Simulation summary

compound & space group & case & method & remark & result \\
\hline
gersdorffite-P213 (AsNiS) & - & neutral missing S atom (v_S), 24-atom supercell & HISS & - & density of states within about 0.4 eV of the Fermi energy 0.377 states/eV per atom \\
CNNb₂ & P3m1 & neutral missing Nb atom (v_Nb) (site 2 of 4), 32-atom supercell & HSE06 & - & density of states within about 0.4 eV of the Fermi energy 0.265 states/eV per atom \\
Ni₃In₂Se₂ (nickel indium selenide) & R-3m & Pt substitutional on Ni (Pt_Ni), sublattice concentration 1/12 & r2SCAN & - & density of states within about 0.4 eV of the Fermi energy 0.477 states/eV per atom \\
Ta3W12Mo & C2/m & Zr substituting for W (site 5 of 6), 1 in 36 & r2SCAN & - & density of states within about 0.4 eV of the Fermi energy 0.412 states/eV per atom \\
AsB₃In₃P₅ & P3m1 & Si substitutional on B (Si_B) (next to 3 As and 1 P), sublattice concentration 1/9 & LDA & - & density of states within about 0.4 eV of the Fermi energy 0.125 states/eV per atom \\
A15 PtTa₃ & - & neutral missing Pt atom (v_Pt), 32-atom supercell & PBEsol & - & density of states within about 0.4 eV of the Fermi energy 0.939 states/eV per atom \\
Zr₂Ti₃NbN₆ (zirconium titanium niobium nitride) & P3m1 & neutral Nb antisite on the Zr site (Nb_Zr) (site 2 of 2), 48-atom supercell & r2SCAN & doubtful: the cells may differ in a second way, such as a distortion that only some of them made, so their differences needn't come from the stated change & density of states within about 0.4 eV of the Fermi energy 0.387 states/eV per atom \\
InGa₂AlAs₄ (indium gallium aluminum arsenide) & C2/m & neutral Al antisite on the Ga site (Al_Ga), 32-atom supercell & HSE06 & - & density of states within about 0.4 eV of the Fermi energy 0.289 states/eV per atom \\
ZrW₄O₁₂ (zirconium tungsten oxide) & I4/mmm & Ta substitutional on W (Ta_W), sublattice concentration 1/8 & PBEsol & - & density of states within about 0.4 eV of the Fermi energy 0.250 states/eV per atom \\
D03 Fe3Ga & Fm-3m & Pb substituting for Ga, 1 in 8 & PBEsol & - & density of states within about 0.4 eV of the Fermi energy 0.955 states/eV per atom; degree of spin polarisation around E_F -27.32 %; highest spin moment of any atom 2.474 μ_B \\
TaNbW₂C₃ (tantalum niobium tungsten carbide) & R3m & - & rev-vdW-DF2 & - & density of states within about 0.4 eV of the Fermi energy 0.447 states/eV per atom \\
Ba-Pd-Zn compound Ba₃Pd₄Zn₄ & I-43m & - & HSE06 & - & density of states within about 0.4 eV of the Fermi energy 0.477 states/eV per atom \\